Simulation summary

At the GGA-PBEsol level, Al$_5$GaP$_2$As$_4$ (C2, No. 5) shows a density of states N(E) averaged over approximately E$_F$ ± 0.4 eV of 0.385 states/eV per atom, a G$_{Hill}$ of 35.85 GPa, a polycrystalline Young's modulus (Hill) of 95.28 GPa, an Al$_3$PAs$_2$–Ga$_3$PAs$_2$ mixing energy (Immm endmembers as reference) of 6.366 meV per atom, a Hill-averaged Poisson ratio of 0.329 and a longitudinal sound velocity v$_l$ (polycrystalline) of 5.597 km s⁻¹.
According to r²SCAN, Pb substituting for Hf (site 2 of 2) in Hf3Ti2N5 (I4/mmm) (1 in 15) has a density of states N(E) averaged over approximately E$_F$ ± 0.4 eV of 0.383 states/eV per atom.